Within TASK, Lu2O2Cl5 [Cmmm] (on the lattice of U2O2Cl5) is found to have a density of states within about 0.2 eV of the Fermi level of 1.770 states/eV per atom.
NbWMoS6 [P3m1] was studied in r2SCAN+SOC, where its density of states within about 0.2 eV of the Fermi level equals 0.291 states/eV per atom.
Within PBEsol, α-TiAu (under uniaxial strain of +1.6% in the [001] direction, other dimensions fixed) is found to have a density of states within about 0.2 eV of the Fermi level of 0.517 states/eV per atom, a mean Fermi velocity of 4.012 10⁵ m/s, an energy relative to the unstrained cell of 2.826 meV/atom and a uniaxial stress, positive in tension of 3.359 GPa.
Ga2AsSb [R3m] (+1% biaxial strain in the (10-10) plane) was studied in r2SCAN, where its density of states within about 0.2 eV of the Fermi level equals 0.019 states/eV per atom.
Mg2NiCu3 [R-3m] was studied in PBEsol, where its density of states within about 0.2 eV of the Fermi level equals 0.354 states/eV per atom.
ordered GaTe0.5S0.5 [P4/mmm] (at p = 4 GPa) was studied in WC, where its density of states within about 0.2 eV of the Fermi level equals 0.336 states/eV per atom and its mean Fermi velocity equals 9.087 10⁵ m/s.
Within PBEsol+SOC, Mg4Ce2PtCu [Amm2] is found to have a density of states within about 0.2 eV of the Fermi level of 2.453 states/eV per atom, a largest spin moment on one atom of 0.662 μB and a largest orbital moment on one atom, in size of 0.804 μB.
Ba2Ag4InGe3 [P-4m2] (at the lattice parameters of Ba2Ag4InSn3) was studied in MS-B86bl, where its density of states within about 0.2 eV of the Fermi level equals 0.528 states/eV per atom.
Pd2CuSn4 [R-3m] (+3% biaxial strain in the (11-20) plane, other dimensions held) was studied in WC, where its density of states within about 0.2 eV of the Fermi level equals 0.406 states/eV per atom, its energy relative to the unstrained cell equals 22.95 meV/atom and its mean in-plane stress, positive in tension equals 5.311 GPa.
Within PBEsol+SOC, Fe7Ni [I4/mmm] is found to have a density of states within about 0.2 eV of the Fermi level of 1.155 states/eV per atom, a largest spin moment on one atom of 2.440 μB and a largest orbital moment on one atom, in size of 0.056 μB.
Within HSE06, Hf2FeSi [Amm2] is found to have a density of states within about 0.2 eV of the Fermi level of 0.223 states/eV per atom and a mean Fermi velocity of 4.143 10⁵ m/s.
Eu2InBi5 [I4/mmm] was studied in HSE06 (remark: not the ground state), where its density of states within about 0.2 eV of the Fermi level equals 0.503 states/eV per atom, its spin polarisation near the Fermi level equals 0.21 %, its shear modulus (Hill average) equals 15.10 GPa, its Young's modulus (Hill average) equals 40.70 GPa, its elastic constant C11 equals 73.35 GPa and its elastic constant C12 equals 24.70 GPa.
SnV2S5Te [P3m1] (+1.5% biaxial strain in the (0001) plane) was studied in rev-vdW-DF2, where its density of states within about 0.2 eV of the Fermi level equals 0.547 states/eV per atom, its spin polarisation near the Fermi level equals -47.76 %, its largest spin moment on one atom equals 0.714 μB, its energy relative to the unstrained cell equals 4.508 meV/atom and its mean in-plane stress, positive in tension equals 2.445 GPa.
HfZrIr2Co2Cd2 [P-4m2] was studied in MGGAC, where its density of states within about 0.2 eV of the Fermi level equals 0.229 states/eV per atom.
Within PBEsol, V2Al5Fe [Cmmm] (at p = 10 GPa) is found to have a density of states within about 0.2 eV of the Fermi level of 0.761 states/eV per atom, a spin polarisation near the Fermi level of 1.46 % and a largest spin moment on one atom of 2.265 μB.
ZrTi4Co [P4/mmm] was studied in LDA (VWN), where its density of states within about 0.2 eV of the Fermi level equals 1.129 states/eV per atom and its largest spin moment on one atom equals 0.000 μB.